DFT results

When CuZnGaS3 (P21) is calculated with r2SCAN, the magnetization M is 0.0 μ_B/atom.

When WMo2N6 (Cmcm) is calculated with r2SCAN, the magnetization M is 0.0 μ_B/atom.

We ran r2SCAN on BaWF8 (Pmma) and found that its magnetization M is 0.0 μ_B/atom.

We ran r²SCAN+rVV10 on Ti2S3 (C2/m) (remark: the magnetic order is undecided) and found that its magnetization M is 0.0 μ_B/atom.

When Mo3CoP4 (Pm) is calculated with r²SCAN+rVV10, the magnetization M is 0.0 μ_B/atom.

When SrLa3Y3HfO12 (P1) is calculated with r2SCAN, the magnetization M is 0.0 μ_B/atom.

When VTeF (Cmc2_1) is calculated with r²SCAN+rVV10, the magnetization M is 0.0 μ_B/atom.

When V2FeIr (Immm) is calculated with r2SCAN (remark: the magnetic order is undecided), the magnetization M is 0.0 μ_B/atom.